Simulation summary

We ran r2SCAN+U on Bi₂Mg₇NiO₁₁ (Aem2) and found that its ΔH_f is -2.4 eV per atom.

When PtSnGe (F4̄3m) (temperature: 1200) is calculated with PET-MAD, by classical dynamics at 300 K, the coefficient of linear thermal expansion (CLTE) at 300 K from MD simulations using a universal machine-learning potential is 12.6 ppm/K.

We ran DFT (r2SCAN) on a neutral missing S atom in Li₂Mo₃S₄ (P1) and found that its net moment change per monovacancy (ΔM_vac) is 0.00 μB.

When TaNb₅BiTe (Pmm2) is calculated with DFT (r2SCAN), the average volume per atom is 19 A^3/atom.

We ran r2SCAN+rVV10 on Sr₄Cd₂As₂Se₃ (P6₃/mmc) and found that its bulk elastic modulus is 50 GPa.

We ran DFT (r2SCAN) on the (11-23) surface of MnCo3NiAl5 (R3m) and found that its surface energy γ is 2.1 J/m^2.

We ran DFT (r2SCAN) on CaCu₂ZrO₄ (P2/c) and found that its magnetization M is 0.0 μ_B/atom.

When Pb₂Lu₂Bi₄O₁₁ (Cm) is calculated with r2SCAN+U, the bulk elastic modulus is 67 GPa.